crystal	case	method	remark	O 1s BE shift (initial state only) vs. mean O BE of the defect-free film [eV]	defect-induced initial-state shift in the O 1s binding energy of the same atom [eV]
InGaZnO4 in a low-density amorphous state at 5.53 g/cm³	O atom (bonded to 2 Ga and 1 Zn; 3.93 Å from the defect) at an O vacancy (charge +2; the missing O was bonded to 3 Ga and 1 Zn; nearest metals Ga at 2.1 Å, Zn at 2.3 Å, Ga at 2.4 Å, Ga at 2.4 Å and Ga at 3.1 Å)	r2SCAN	not checked against measurements; a learned potential made the glass; without the cell's charged background, about 0.2 eV higher per unit of positive charge; with the core hole its sign may differ	-0.12	0.48